The neutral Ta vacancy in 6H hexagonal perovskite Ba3SrTa2O9 (supercell of 30 atoms) was studied in optB88-vdW (remark: doubtful: the cell, or its vacuum, may be too small for this result), where its computed widest gap near the Fermi level equals 2.570 eV and its computed gap between filled and empty levels equals 0.145 eV.
Pd3PtNi4Ge2Ti2 (space group I4mm) was studied in r2SCAN, where its density equals 9.838 g/cm³, its mean distance to the nearest neighbour equals 2.443 Å, its lattice constant a equals 5.137 Å, its lattice constant c equals 12.66 Å, its mean distance from Pd to its 13 nearest neighbours equals 2.868 Å and its mean distance from Pt to its 13 nearest neighbours equals 2.876 Å.
The (11-20) surface plane of MnNiF6 (manganese nickel fluoride) (space group R-3) (12.4 Å thick layer) was studied in HSE06, where its largest spin moment on one atom equals 2.870 μB.
Within PET-MAD-S 1.6 (machine-learned potential), the (100) surface plane of NbSn2 intermetallic (space group I4/mmm) (5.4 Å thick layer) is found to have a surface energy of 1.20 J/m2.
Within mTASK, a neutral Zn vacancy (5-fold site) in Ca2Ag4Zn3Al (space group P-4m2) (30-atom cell) is found to have a density of states within about 0.4 eV of the Fermi level of 0.361 states/eV per atom.
The (10-10) surface plane of Ti2NiAl3 intermetallic (space group P6_3/mmc) (13.2 Å thick layer) was studied in HSE12s, where its net magnetic moment equals 0.50 μB/atom.
VTaO4 (vanadium tantalum oxide) (space group C2/m) was studied in PBEsol+DMFT, where its largest lasting moment of a d shell in the paramagnet equals 1.926 μB and its largest instantaneous moment of a d shell equals 2.136 μB.
Within r2SCAN, the In2Ga2BAs5(11-20) surface (space group R3m) (8.0 Å thick layer) is found to have a surface energy of 0.40 J/m2.
Within r2SCAN, the neutral N vacancy in anti-ReO3-type sodium nitride (supercell of 32 atoms) is found to have a density of states within about 0.4 eV of the Fermi level of 0.212 states/eV per atom.
A neutral Ta vacancy (site 3 of 5) in Ta5Nb3C2N2 (space group P3m1) (48-atom cell) was studied in r2SCAN, where its mean outward shift of the defect site's first shell of neighbours equals 0.036 Å and its largest shift of a host atom equals 0.075 Å.
the La3Si2C2(100) surface (space group I4/mmm) (5.7 Å thick layer) was studied in r2SCAN, where its mean distance to the nearest neighbour equals 2.158 Å, its distance between the film's outermost nuclei equals 3.762 Å and its shortest distance between two atoms equals 1.739 Å.
Within MS-B86bl, Hf8CN5 (space group Cm) is found to have a density of states within about 0.4 eV of the Fermi level of 0.458 states/eV per atom.
Ca4AuSnN2 (calcium gold tin nitride) (space group Amm2) was studied in PET-MAD-S 1.6 (machine-learned potential), where its shear modulus (Hill average) equals 30.66 GPa, its Young's modulus (Hill average) equals 77.21 GPa, its Poisson's ratio (Hill average) equals 0.259, its longitudinal speed of sound in a polycrystal equals 4.353 km/s, its transverse speed of sound in a polycrystal equals 2.482 km/s and its elastic Debye temperature equals 297.6 K.
Within HSE06, the potassium dithiomolybdate(001) surface (space group C2/c) (4.1 Å thick layer) is found to have a computed smallest direct gap of 3.575 eV.
Within mBEEF, the (101) surface plane of YGa6 intermetallic (space group P4/nbm) (11.6 Å thick layer) (remark: doubtful: it includes the strain energy of another functional's geometry) is found to have a surface energy of 0.93 J/m2.
Within HSEsol, the Hf2CSe MAX phase(11-20) surface (5.1 Å thick layer) (remark: doubtful: it includes the strain energy of another functional's geometry) is found to have a surface energy of 2.45 J/m2.
Within r2SCAN, a (001)-oriented film of ScZnIn2 intermetallic (thickness ≈ 7 Å, indexed as {0001} in the underlying hexagonal cell, Hg substituted for the outermost In) is found to have a computed band gap of 0.00 eV.
Neutral interstitial O in Mo3Zn intermetallic (space group Pm-3n) (supercell of 32 atoms, under molybdenum-rich conditions) was studied in vdW-DF2 (remark: doubtful: it includes the strain energy of another functional's geometry), where its formation energy equals 0.61 eV.
Within Stillinger-Weber (force field), Cd4HgSe2Te3 (space group R3m) is found to have a bulk modulus of 46 GPa.
Zn on the Ag site (next to 6 Ag and 6 Al) in NiAg2Al5 intermetallic (space group R3m) (1 of 8 replaced) was studied in HSE06, where its substitution energy equals 0.16 eV.
ScZrCoSi2 (scandium zirconium cobalt silicide) (space group C2/m) was studied in MACE-MPA-0 (machine-learned potential), where its volume equals 15.9 Å³/atom.
Rb2Ti6O13 (space group C2/m) was studied in HSE06, where its lattice constant a equals 15.98 Å, its lattice constant b equals 3.800 Å and its lattice constant c equals 9.100 Å.
Ca3Mg4 (space group I4/mmm) was studied in r2SCAN, where its formation energy equals -0.05 eV/atom.
Within r2SCAN, a neutral Sr-on-Y antisite defect in Sr3Mg4Y intermetallic (space group P4/mmm) (supercell of 32 atoms) is found to have a mean outward shift of the defect site's first shell of neighbours of 0.156 Å and a largest shift of a host atom of 0.156 Å.
Within PBEsol, Cs substituting for Rb in RbK4CuO2Se (space group P4/mmm) (1 in 4) is found to have a substitution energy of 0.06 eV.
Within PET-OMAD-S (machine-learned potential), V5Ru (space group Cmmm) is found to have a formation energy of -0.22 eV/atom.
The (110) surface plane of Sc5Pd4Zn intermetallic (space group P4/mmm) (9.2 Å thick layer) was studied in PBEsol, where its computed band gap equals 0.00 eV.
Neutral interstitial N in Ag3Ga2Al6 intermetallic (space group R-3m) (supercell of 44 atoms) was studied in r2SCAN, where its largest shift of a host atom equals 0.125 Å.
Hf2Ta4SiGe3 (space group Amm2) was studied in AM05, where its density of states within about 0.4 eV of the Fermi level equals 0.333 states/eV per atom.
Within r2SCAN, the Ge5Si(100) surface (space group C2/m) (H-terminated 11.9 Å slab) is found to have an ionization energy of 4.45 eV.
In on the Ti site in TiAl2 intermetallic (space group Cmmm) (1 of 12 replaced) was studied in r2SCAN, where its lattice constant a equals 3.945 Å, its lattice constant b equals 12.10 Å, its lattice constant c equals 4.012 Å, its mean distance from the doped site to its 12 nearest neighbours equals 2.881 Å and its change in volume per atom equals 1.551 %.
Within HSE06, a two-dimensional structure of ordered Hf0.5Zr0.5S3 is found to have a computed band gap of 1.94 eV.